bare TiN(100), reaction Mo(CO)6 → Mo(CO)5* + CO* at a full inhibitor layer of pyridine (bound by pyridine → C5H4N* + ½ H2; 4.5 per nm²), 1.78 nm² cell, gas at 10 Pa
functional: transition-state theory on r2SCAN+rVV10
remark: not checked against measurements; from a constrained structure, not a true saddle; the inhibitors move aside, over an unknown barrier; with estimated vibrations
log10 of the reaction probability per collision (250 °C): -43.2